{"compound": "Cu in place of one Si atom 3.1 Å below the Si-terminated PtSi(011) surface", "system": "axes b < a < c", "method": "BEEF-vdW on rescaled rev-vdW-DF2 geometries", "remark": "the same calculation in rev-vdW-DF2 missed its lab check on pure metals", "substitution energy of Cu for Si relative to bulk Cu and bulk Si [eV]": 0.57, "segregation energy relative to the equivalent site 5.1 Å below the surface (negative if this site is favored) [eV]": 0.13}
{"compound": "O-substituted RuAl(100) (Al-terminated, one Al → O, site depth 2.8 Å)", "system": "O relaxes off the site", "method": "RPBE on rescaled rev-vdW-DF2 geometries", "remark": "the same calculation in rev-vdW-DF2 missed its lab check on pure metals", "substitution energy ΔE_sub (O reservoir: H2O gas minus H2, Al reservoir: solid Al) [eV]": 4.96, "segregation energy relative to the equivalent site 5.8 Å below the surface (negative if this site is favored) [eV]": -0.22}
{"compound": "Ru/Si-terminated CsCl-type RuSi(110) with one Ru atom replaced by Mo at a depth of 4.2 Å", "method": "BEEF-vdW on rescaled rev-vdW-DF2 geometries", "remark": "the same calculation in rev-vdW-DF2 missed its lab check on pure metals", "substitution energy of Mo for Ru relative to bulk Mo and bulk Ru [eV]": 1.09}
{"compound": "Nb-substituted NiSi2(111) (Si-terminated, one Si → Nb, site depth 3.0 Å)", "method": "RPBE on rescaled rev-vdW-DF2 geometries", "remark": "the same calculation in rev-vdW-DF2 missed its lab check on pure metals", "substitution energy of Nb for Si relative to bulk Nb and bulk Si [eV]": 0.39, "segregation energy relative to the equivalent site 4.6 Å below the surface (negative if this site is favored) [eV]": -0.21}